DFT results

Formula; Space group; System; Method; Remark; Result
cubic MgHg3Se4; P-43m; electrons; r²SCAN with spin–orbit coupling; The undoped crystal's own electrons and holes change the coefficient by 10 μV/K or more up to 10¹⁸ per cm³ at 600 K and up to 10¹⁹ at 900 K, and the second set's often at heavier doping and lower temperature too. Those values hang on the gap, and on giving electrons and holes the same relaxation time. r2SCAN usually makes a gap too narrow. HSE06 gives these bands a gap of 0.65 eV; "Seebeck coefficient at 600 K and a carrier concentration of 1e+18 cm⁻³ -165 μV/K; Seebeck coefficient at 600 K and a carrier concentration of 1e+19 cm⁻³ -89 μV/K"
orthorhombic Cu3PSe2S2; Pmn21; electrons; HSE06 with spin–orbit coupling; -; "Seebeck coefficient at 600 K and a carrier concentration of 1e+18 cm⁻³ -666 μV/K; Seebeck coefficient at 600 K and a carrier concentration of 1e+19 cm⁻³ -469 μV/K; Seebeck coefficient at 600 K and a carrier concentration of 1e+20 cm⁻³ -276 μV/K; Seebeck coefficient at 600 K and a carrier concentration of 1e+21 cm⁻³ -106 μV/K"
tetragonal CdZn4O5; I-4m2; holes; HSE06 with spin–orbit coupling; -; "Seebeck coefficient at 600 K and a carrier concentration of 1e+18 cm⁻³ 755 μV/K; Seebeck coefficient at 600 K and a carrier concentration of 1e+19 cm⁻³ 557 μV/K; Seebeck coefficient at 600 K and a carrier concentration of 1e+20 cm⁻³ 360 μV/K; Seebeck coefficient at 600 K and a carrier concentration of 1e+21 cm⁻³ 173 μV/K"
orthorhombic Ca4MgSi2N6; Fddd; holes; r²SCAN with spin–orbit coupling; -; "Seebeck coefficient at 600 K and a carrier concentration of 1e+18 cm⁻³ 727 μV/K; Seebeck coefficient at 600 K and a carrier concentration of 1e+19 cm⁻³ 528 μV/K; Seebeck coefficient at 600 K and a carrier concentration of 1e+20 cm⁻³ 330 μV/K; Seebeck coefficient at 600 K and a carrier concentration of 1e+21 cm⁻³ 132 μV/K"
tetragonal NaCuSe; P4/nmm; electrons; r²SCAN with spin–orbit coupling; The undoped crystal's own electrons and holes change the coefficient by 10 μV/K or more up to 10¹⁸ per cm³ at 900 K, and the second set's often at heavier doping and lower temperature too. Those values hang on the gap, and on giving electrons and holes the same relaxation time. r2SCAN usually makes a gap too narrow. HSE06 gives these bands a gap of 1.16 eV; "Seebeck coefficient at 600 K and a carrier concentration of 1e+18 cm⁻³ -319 μV/K; Seebeck coefficient at 600 K and a carrier concentration of 1e+19 cm⁻³ -149 μV/K; Seebeck coefficient at 600 K and a carrier concentration of 1e+20 cm⁻³ -50 μV/K"
orthorhombic zinc metavanadate (ZnV2O6); Pbcn; holes; r²SCAN with spin–orbit coupling; -; "Seebeck coefficient at 600 K and a carrier concentration of 1e+18 cm⁻³ 838 μV/K; Seebeck coefficient at 600 K and a carrier concentration of 1e+19 cm⁻³ 640 μV/K; Seebeck coefficient at 600 K and a carrier concentration of 1e+20 cm⁻³ 442 μV/K; Seebeck coefficient at 600 K and a carrier concentration of 1e+21 cm⁻³ 243 μV/K"
monoclinic CaP7; P21/c; electrons; r²SCAN with spin–orbit coupling; The undoped crystal's own electrons and holes change the coefficient by 10 μV/K or more up to 10¹⁸ per cm³ at 900 K, and the second set's often at heavier doping and lower temperature too. Those values hang on the gap, and on giving electrons and holes the same relaxation time. r2SCAN usually makes a gap too narrow. HSE06 gives these bands a gap of 1.62 eV; "Seebeck coefficient at 600 K and a carrier concentration of 1e+18 cm⁻³ -610 μV/K; Seebeck coefficient at 600 K and a carrier concentration of 1e+19 cm⁻³ -413 μV/K; Seebeck coefficient at 600 K and a carrier concentration of 1e+20 cm⁻³ -225 μV/K; Seebeck coefficient at 600 K and a carrier concentration of 1e+21 cm⁻³ -85 μV/K"
rhombohedral In6WO12; R-3; electrons; HSE06 with spin–orbit coupling; -; "Seebeck coefficient at 600 K and a carrier concentration of 1e+18 cm⁻³ -421 μV/K; Seebeck coefficient at 600 K and a carrier concentration of 1e+19 cm⁻³ -229 μV/K; Seebeck coefficient at 600 K and a carrier concentration of 1e+20 cm⁻³ -76 μV/K"
tetragonal PbTiO3; P4mm; electrons; HSE06 with spin–orbit coupling; -; "Seebeck coefficient at 600 K and a carrier concentration of 1e+18 cm⁻³ -667 μV/K; Seebeck coefficient at 600 K and a carrier concentration of 1e+19 cm⁻³ -468 μV/K; Seebeck coefficient at 600 K and a carrier concentration of 1e+20 cm⁻³ -271 μV/K; Seebeck coefficient at 600 K and a carrier concentration of 1e+21 cm⁻³ -86 μV/K"
α-LaS2; P21/c; holes; HSE06 with spin–orbit coupling; -; "Seebeck coefficient at 600 K and a carrier concentration of 1e+18 cm⁻³ 655 μV/K; Seebeck coefficient at 600 K and a carrier concentration of 1e+19 cm⁻³ 457 μV/K; Seebeck coefficient at 600 K and a carrier concentration of 1e+20 cm⁻³ 260 μV/K; Seebeck coefficient at 600 K and a carrier concentration of 1e+21 cm⁻³ 74 μV/K"
ceria (CeO2); Fm-3m; holes; r²SCAN with spin–orbit coupling; -; "Seebeck coefficient at 600 K and a carrier concentration of 1e+18 cm⁻³ 854 μV/K; Seebeck coefficient at 600 K and a carrier concentration of 1e+19 cm⁻³ 655 μV/K; Seebeck coefficient at 600 K and a carrier concentration of 1e+20 cm⁻³ 457 μV/K; Seebeck coefficient at 600 K and a carrier concentration of 1e+21 cm⁻³ 263 μV/K"
Sr2AuAs; Fm-3m; holes; HSE06 with spin–orbit coupling; -; "Seebeck coefficient at 600 K and a carrier concentration of 1e+18 cm⁻³ 549 μV/K; Seebeck coefficient at 600 K and a carrier concentration of 1e+19 cm⁻³ 362 μV/K; Seebeck coefficient at 600 K and a carrier concentration of 1e+20 cm⁻³ 186 μV/K; Seebeck coefficient at 600 K and a carrier concentration of 1e+21 cm⁻³ 89 μV/K"